First-principles data

tetragonal MgRuP in P4/nmm by r²SCAN -> spectral reflectance R(λ) at 450 nm 39 %, spectral reflectance R(λ) at 550 nm 42 %, spectral reflectance R(λ) at 633 nm 44 %, spectral reflectance R(λ) at 650 nm 44 %
orthorhombic NiPt(NH3)4(C2O4)2·4H2O in I222 by r2SCAN+U+rVV10 -> electron occupation of the 2p subshell per nitrogen atom 4.3, normalized first moment of the occupied N 2p projected density of states about the VBM -6.07 eV, electron occupation of the 1s subshell per hydrogen atom 0.4, normalized first moment of the occupied H 1s projected density of states about the VBM -7.35 eV, electron occupation of the 3d subshell per nickel atom 8.2, normalized first moment of the occupied Ni 3d projected density of states about the VBM -2.30 eV
BaLaAu2Sb2 in P63/mmc by r2SCAN+rVV10 -> real part ε1 of the complex permittivity for 633 nm light 7.6, absorptive part ε2 of the complex permittivity for 633 nm light 11
monoclinic NaSb in P21/c by r2SCAN+rVV10 -> shortest Sb–Sb distance 2.85 angstrom, Na–Sb nearest-neighbor distance 3.21 angstrom
monoclinic YMg9Ag3 in C2/m by r²SCAN (remark: metallic, and in good metals electrons carry most of the heat) -> electronic part of the thermal conductivity at 300 K derived from the electrical resistivity via the W–F law 45 W/(m·K), B/G ratio 1.97, P-wave velocity VP 4.83 km/s, speed of sound (transverse waves) 2.66 km/s, Debye velocity 2.96 km/s, ΘD 319 K, κph,min 0.74 W/(m·K)
Mg6ZrBi in Amm2 by r²SCAN -> abs. cross section per particle volume (small sphere in water, 400–700 nm) 12 μm²/μm³, abs. cross section per particle volume (small sphere in water, 700–1350 nm) 3.4 μm²/μm³
Ni3V2S8 in Pbam by r²SCAN -> single-crystal elastic constant C44 18.2 GPa, single-crystal elastic constant C55 29.1 GPa, single-crystal elastic constant C66 43.6 GPa
hexagonal LaRhTe in P63/mmc by r²SCAN -> product of resistivity and electron mean free path along the least favourable axis 90.4 ×10⁻¹⁶ Ω m²
cubic Ag2TiIn in Fm-3m by r²SCAN -> formation energy from the elements 0.0 eV atom⁻¹
Zr11VO24 in P1 by r2SCAN+U -> effective mass of holes at 4° to the a-axis 12 m0
tetragonal ScRh4CuGa2 in P4/mmm by r²SCAN -> L* 77, CIE a* -4, CIELAB yellow-blue coordinate b* 0.00, C*ab 4
rhombohedral SrHf4S8 in R-3m by r²SCAN -> average Bader charge of Sr 1.58 e, average Bader charge of Hf 2.12 e, average Bader charge of S -1.26 e
Mg6IrCu5 in Cmmm by r²SCAN -> Fermi-level density of states 0.34 per eV per atom
alpha-ThSi2-type LaGe2 by r²SCAN -> ε2^inter(3 eV) 12, ε2^inter(5 eV) 9.6
monoclinic TlAc2PuO8 in P2/m by r²SCAN -> DOS effective mass md* of the conduction band 9.8 m0, effective density of states at the conduction band edge at 300 K 7.7e+20 cm⁻³, energy of the next same-spin conduction band above the lowest conduction band 0.11 eV, effective mass (holes) 5.8 m0, mh* (DOS) 4.4 m0, Nv at 300 K 2.3e+20 cm⁻³
orthorhombic La4GaGe3 in Pmm2 by r²SCAN -> mean atoms-in-molecules (AIM) basin volume for La 26.1 Å³, mean atoms-in-molecules (AIM) basin volume for Ga 26.9 Å³, mean atoms-in-molecules (AIM) basin volume for Ge 29.0 Å³
rhombohedral Sr2SI2 in R-3m by r²SCAN -> r2SCAN gap without SOC 3.37 eV
cubic MgIrAgIn in F-43m by r²SCAN -> shear modulus 33.8 GPa, Young's modulus of elasticity 93.2 GPa, Poisson's ratio 0.38, ρ 10.7 g/cm3, modulus of hydrostatic compression 128 GPa, universal anisotropy index (5G_V/GR + KV/KR − 6) 7.9
cubic Ni3CoSe4 in P-43m by r²SCAN -> logarithmic derivative of the magnetic moment with respect to volume 0.95, modulus of hydrostatic compression 51.9 GPa
orthorhombic SrRhIr in Imma by r²SCAN -> ħω_p 3.94 eV, RMS Fermi velocity 3.50 ×10⁵ m/s, ρ0λ product 13.3 ×10⁻¹⁶ Ω m², smallest principal plasma frequency 3.52 eV, plasma frequency along the direction where it is highest 4.53 eV, ρλ along the most favorable axis 9.97 ×10⁻¹⁶ Ω m²
orthorhombic LaThVN4 in Cmcm by r²SCAN -> V–N nearest-neighbor distance 1.83 angstrom, Th–N nearest-neighbor distance 2.28 angstrom, La–N nearest-neighbor distance 2.59 angstrom
monoclinic Rb2Ac2USe6 in C2/m by r2SCAN+rVV10 -> Rb-site Vzz -3.02 ×10²¹ V/m², η of the EFG at Rb 0.19, absolute value of eQV_zz/h at the rubidium nucleus 9.76 MHz, maximum rubidium nuclear quadrupole resonance (NQR) frequency 4.91 MHz, Ac-site Vzz 14.7 ×10²¹ V/m², η of the EFG at Ac 0.04
tetragonal MgPt4Zn8 in I4/mmm by r²SCAN -> ε2^inter(0.5 eV) 75, ε2^inter(0.75 eV) 28, ε2^inter(1 eV) 17, ε2^inter(1.25 eV) 12, ε2^inter(1.5 eV) 8.4, ε2^inter(2 eV) 7.5
orthorhombic KCaReH9 in Pnma by r²SCAN -> ε2^inter(3 eV) 1.5, ε2^inter(5 eV) 0.62